Simulation summary

* Bi2Te3-type diindium tritelluride, Ge<sub>In</sub> defect, 1 in 14: HSE06+D3(BJ) (remark: doubtful: it includes the strain energy of another functional's geometry) substitution energy E<sub>sub</sub> 0.65 eV
* LaFeIrSi<sub>2</sub> [I-4m2], Ca<sub>La</sub> defect, 1 in 5: r2SCAN+rVV10+SOC (remark: doubtful: it includes the strain energy of another functional's geometry) substitution energy E<sub>sub</sub> 0.76 eV
* RhNi<sub>3</sub>Al<sub>4</sub> [P4/mmm], Mn<sub>Ni</sub> defect (site 1 of 2), 1 in 12: DFT (r2SCAN) substitution energy E<sub>sub</sub> 1.20 eV
* B2 YAl, Ta<sub>Y</sub> defect, 1 in 16: hybrid DFT (HSE06) (remark: doubtful: it includes the strain energy of another functional's geometry) substitution energy E<sub>sub</sub> 2.33 eV
* La<sub>2</sub>Ag<sub>4</sub>InGa<sub>3</sub> [P-4m2], Sn<sub>In</sub> defect, 1 in 4: r2SCAN+SOC (remark: doubtful: it includes the strain energy of another functional's geometry) substitution energy E<sub>sub</sub> -0.14 eV
* Be<sub>3</sub>CdZn<sub>2</sub>Te<sub>6</sub> [P3m1], Cl<sub>Te</sub> defect (site 2 of 6), 1 in 24: hybrid DFT (HSE06) (remark: doubtful: it includes the strain energy of another functional's geometry) substitution energy E<sub>sub</sub> 1.04 eV
* In<sub>2</sub>Ga<sub>4</sub>AsSb<sub>5</sub> [P3m1], Sn<sub>Sb</sub> defect (site 3 of 5), 1 in 15: hybrid DFT (HSE06) (remark: doubtful: it includes the strain energy of another functional's geometry) substitution energy E<sub>sub</sub> 0.83 eV
* alpha-La<sub>2</sub>W<sub>2</sub>O<sub>9</sub>, Se<sub>W</sub> defect (5-fold site), 1 in 4: GAM (remark: doubtful: it includes the strain energy of another functional's geometry) substitution energy E<sub>sub</sub> 5.15 eV
* ZrHg [P4/mmm], Ti<sub>Zr</sub> defect, 1 in 16: hybrid DFT (HSE06) (remark: doubtful: the cells may be in different spin or electronic states, so their differences needn't come from the stated change) substitution energy E<sub>sub</sub> -0.35 eV
* In<sub>3</sub>SbTe<sub>2</sub> (indium antimony telluride) [P-3m1], P<sub>Te</sub> defect, 1 in 8: PET-OMAD-S (machine-learned potential) substitution energy E<sub>sub</sub> 0.77 eV
* Au<sub>2</sub>GaSn<sub>2</sub> [Cmc2<sub>1</sub>], Al<sub>Ga</sub> defect, 1 in 6: MACE-MPA-0 (machine-learned potential) substitution energy E<sub>sub</sub> -0.11 eV
* Zr3Ti3NbN7 [Cm], O substituting for N (site 1 of 7), 1 in 21: MACE-MPA-0 (machine-learned potential) substitution energy E<sub>sub</sub> -1.78 eV
* TiTaRuCo [Pmmm], Pd<sub>Co</sub> defect, 1 in 8: DFT (r2SCAN) substitution energy E<sub>sub</sub> 0.43 eV
* Zr<sub>6</sub>PdBi<sub>2</sub> [P31m], Cd<sub>Bi</sub> defect, 1 in 6: SevenNet-l3i5 (machine-learned potential) substitution energy E<sub>sub</sub> 0.98 eV
* Sn<sub>6</sub>GeSi<sub>5</sub> [Pm], Al<sub>Si</sub> defect (site 3 of 5), 1 in 10: DFT (LDA) (remark: doubtful: it includes the strain energy of another functional's geometry) substitution energy E<sub>sub</sub> 0.06 eV
* GaTaO4 [Cmmm], S substituting for O (next to 1 Ga and 2 Ta), 1 in 16: DFT (PBEsol) substitution energy E<sub>sub</sub> 4.08 eV
* AuGa [Pnma], Ni<sub>Au</sub> defect, 1 in 16: DFT (PBEsol) substitution energy E<sub>sub</sub> -0.12 eV
* Ti<sub>2</sub>InN MAX phase, Na<sub>In</sub> defect, 1 in 8: PET-OMat-S (machine-learned potential) substitution energy E<sub>sub</sub> 1.57 eV
* BaGaO8P2 [P-3], Sb_P defect, 1 out of 6: DFT (PBEsol) substitution energy E<sub>sub</sub> 5.37 eV
* orthorhombic antimony(III) sulfide, As<sub>S</sub> defect (3-fold site), 1 in 24: r2SCAN+D4 (remark: doubtful: it includes the strain energy of another functional's geometry) substitution energy E<sub>sub</sub> 1.77 eV
* SrBiAs [C2/c], Ba<sub>Sr</sub> defect, 1 in 10: PET-OMat-S (machine-learned potential) substitution energy E<sub>sub</sub> -0.09 eV
* Cu<sub>5</sub>Sn [F-43m], Cd<sub>Sn</sub> defect, 1 in 4: DFT (r2SCAN) substitution energy E<sub>sub</sub> 0.04 eV
* NbWMo<sub>6</sub> [P4/mmm], Mn<sub>W</sub> defect, 1 in 4: DFT (r2SCAN) (remark: doubtful: it includes the strain energy of another functional's geometry) substitution energy E<sub>sub</sub> 0.75 eV
* tetradymite-type Bi<sub>2</sub>Te<sub>2</sub>Se [R-3m], Sc<sub>Bi</sub> defect, 1 in 14: rVV10 substitution energy E<sub>sub</sub> -2.61 eV